DFT results

We ran DFT (r2SCAN) on BaCo2GaAs (Cmme) (2 + 2 superlattice) (remark: doubtful) and found that its electronic density of states near the Fermi level (within about 0.4 eV) is 0.602 states/eV per atom, its spin polarisation near the Fermi level is -6.29 % and its largest local magnetic moment (spin contribution) is 0.934 μB. We ran hybrid DFT (HSE06) on Ti6HfAl (No. 164) (2 + 2 superlattice) and found that its electronic density of states near the Fermi level (within about 0.4 eV) is 0.604 states/eV per atom. We ran hybrid DFT (HSE06) on Ba2Mg4CoPt (No. 38) (1 + 1 superlattice) and found that its electronic density of states near the Fermi level (within about 0.4 eV) is 0.474 states/eV per atom, its spin polarisation near the Fermi level is 0.80 % and its largest local magnetic moment (spin contribution) is 1.925 μB. When Hf2CuPd (No. 11) (2 + 2 superlattice) is calculated with DFT (r2SCAN), the electronic density of states near the Fermi level (within about 0.4 eV) is 0.507 states/eV per atom. We ran DFT (r2SCAN) on ordered Ba0.5Ca0.5Ag2 (No. 47) (1 + 1 superlattice) and found that its electronic density of states near the Fermi level (within about 0.4 eV) is 0.388 states/eV per atom. We ran vdW-DF-C09 on Y5C (No. 166) and found that its electronic density of states near the Fermi level (within about 0.4 eV) is 1.249 states/eV per atom. When VCoSiGe (P21/m) (2 + 2 superlattice) is calculated with GAM, the electronic density of states near the Fermi level (within about 0.4 eV) is 0.765 states/eV per atom. When La2VWN4 (No. 47) (3 + 3 superlattice) is calculated with DFT-PBEsol, the electronic density of states near the Fermi level (within about 0.4 eV) is 0.349 states/eV per atom, the VRH shear modulus G is 128.7 GPa, the E_VRH is 316.1 GPa, the Poisson's ratio (Voigt–Reuss–Hill average) is 0.228, the isotropic aggregate VP is 6.491 km s⁻¹ and the polycrystalline shear wave velocity is 3.855 km s⁻¹. We ran DFT (r2SCAN) on Mo6AlPt (No. 115) (2 + 2 superlattice) and found that its electronic density of states near the Fermi level (within about 0.4 eV) is 0.743 states/eV per atom. When ZrVTe4 (P-3m1) (1 + 1 superlattice) is calculated with DFT (LDA), the electronic density of states near the Fermi level (within about 0.4 eV) is 0.669 states/eV per atom, the spin polarisation near the Fermi level is 46.52 % and the largest local magnetic moment (spin contribution) is 1.270 μB. We ran r2SCAN+rVV10 on MnSeS (No. 164) (4 + 4 superlattice) and found that its electronic density of states near the Fermi level (within about 0.4 eV) is 0.244 states/eV per atom, its spin polarisation near the Fermi level is 72.92 % and its largest local magnetic moment (spin contribution) is 3.319 μB. When SrNiS3 (P63/mmc) is calculated with r2SCAN+rVV10 (remark: doubtful: the average over energy may be far from the value at the Fermi level itself, and can even change the other way), the electronic density of states near the Fermi level (within about 0.4 eV) is 0.412 states/eV per atom. When LuCuSi (No. 194) is calculated with DFT-PBEsol, the electronic density of states near the Fermi level (within about 0.4 eV) is 0.392 states/eV per atom. We ran r2SCAN-L on Fe2Co2PtNi (No. 191) (2 + 2 superlattice) and found that its electronic density of states near the Fermi level (within about 0.4 eV) is 0.900 states/eV per atom, its spin polarisation near the Fermi level is -33.47 % and its largest local magnetic moment (spin contribution) is 2.472 μB. When Mo2RhCo (No. 139) is calculated with hybrid DFT (HSE06), the electronic density of states near the Fermi level (within about 0.4 eV) is 0.437 states/eV per atom. When PtAg3 (No. 221) is calculated with DFT (LDA), the electronic density of states near the Fermi level (within about 0.4 eV) is 0.330 states/eV per atom. We ran AM05 on Nb6TeS (Pm-3) (1 + 1 superlattice) and found that its electronic density of states near the Fermi level (within about 0.4 eV) is 0.553 states/eV per atom. We ran DFT-PBEsol on Ti2MgZnGa2 (No. 187) (1 + 1 superlattice) and found that its electronic density of states near the Fermi level (within about 0.4 eV) is 0.566 states/eV per atom, its VRH shear modulus G is 72.48 GPa, its E_VRH is 176.7 GPa, its maximum zone-centre phonon frequency ω_max of the modelled cell is 379.6 cm-1, its Poisson's ratio (Voigt–Reuss–Hill average) is 0.219 and its isotropic aggregate VP is 5.937 km s⁻¹. We ran DFT-PBEsol on Ba2CuZn4Ge3 (P-4m2) and found that its electronic density of states near the Fermi level (within about 0.4 eV) is 0.352 states/eV per atom. When BaAg2Sb2 (I4/mmm) is calculated with DFT-PBEsol, the electronic density of states near the Fermi level (within about 0.4 eV) is 0.379 states/eV per atom. We ran DFT (r2SCAN) on Fe2CoAl2Ga2 (No. 69) (1 + 1 superlattice) (remark: doubtful: the average over energy may be far from the value at the Fermi level itself, and can even change the other way) and found that its electronic density of states near the Fermi level (within about 0.4 eV) is 0.579 states/eV per atom. When HfTiRhAu3 (No. 99) (1 + 1 superlattice) is calculated with r2SCAN+rVV10, the electronic density of states near the Fermi level (within about 0.4 eV) is 0.575 states/eV per atom. When CoAg2NiAl4 (No. 47) is calculated with MGGAC, the electronic density of states near the Fermi level (within about 0.4 eV) is 0.255 states/eV per atom, the spin polarisation near the Fermi level is -13.88 % and the largest local magnetic moment (spin contribution) is 1.012 μB. We ran vdW-DF3-opt2 on CaLaCu2Si2Ge2 (No. 38) (1 + 1 superlattice) and found that its electronic density of states near the Fermi level (within about 0.4 eV) is 0.327 states/eV per atom. We ran DFT (r2SCAN) on ordered Mo0.5W0.5V4 (No. 83) (1 + 1 superlattice) and found that its electronic density of states near the Fermi level (within about 0.4 eV) is 1.305 states/eV per atom. When YRuPd (No. 74) is calculated with HLE17, the electronic density of states near the Fermi level (within about 0.4 eV) is 0.700 states/eV per atom. We ran TPSS on Nb3Si (No. 59) and found that its electronic density of states near the Fermi level (within about 0.4 eV) is 0.766 states/eV per atom. When Heusler TiFe2Al is calculated with TASK (remark: doubtful), the electronic density of states near the Fermi level (within about 0.4 eV) is 0.816 states/eV per atom, the spin polarisation near the Fermi level is -48.67 % and the largest local magnetic moment (spin contribution) is 2.338 μB. When Ni2Al3 (I4/mmm) is calculated with DFT-PBEsol, the electronic density of states near the Fermi level (within about 0.4 eV) is 0.283 states/eV per atom. We ran hybrid DFT (HSE06) on CoFeAl4 (No. 123) and found that its electronic density of states near the Fermi level (within about 0.4 eV) is 0.072 states/eV per atom, its spin polarisation near the Fermi level is 99.06 % and its largest local magnetic moment (spin contribution) is 1.226 μB. We ran hybrid DFT (HSE06) on ZrRu2SiGe (No. 59) (2 + 2 superlattice) (remark: doubtful: the k-mesh, or the interpolation on it, may be too coarse) and found that its electronic density of states near the Fermi level (within about 0.4 eV) is 0.287 states/eV per atom. We ran HSEsol on Ag2Pt (No. 164) and found that its electronic density of states near the Fermi level (within about 0.4 eV) is 0.280 states/eV per atom.